Computed values

a (001) superlattice of perovskite SrTiO3 and CaTiO3, 1 and 1 cation planes in turn, stress-free | HSE06 on r²SCAN+rVV10 geometries (remark: not checked against measurements) | ΔE vs. 0.5 SrTiO$_{3}$ (perovskite) + 0.5 CaTiO$_{3}$ (perovskite) 60.1 meV per formula unit